- monoclinic HfO2 in P21/c, monoclinic, W-for-Hf substitution (W_Hf), net spin 2 μB at charge -2 and 1 μB at charge -3, in a metastable form at charge -2: DD-r²SCAN (remark: one charge is never the lowest (negative U); the same atoms are lower as another defect; one vibration describes it poorly; the host also self-traps holes; such values missed their lab check) PL band width W(0 K) for hole capture by the -3 state 0.44 eV